At the r2SCAN level, rhombohedral MgAl30O45 (space group R3, No. 146) shows a density of 3.86 g/cm³, an energy above competing phases of 36 meV/atom and a cohesive energy of 6.36 eV/atom.
At the r2SCAN+rVV10 level, Y2PtTe2 (space group Pnma) shows a density of 7.62 g/cm³, an energy above competing phases of 158 meV/atom, a cohesive energy of 5.34 eV/atom and a states at Fermi level of 0.10 per eV per atom.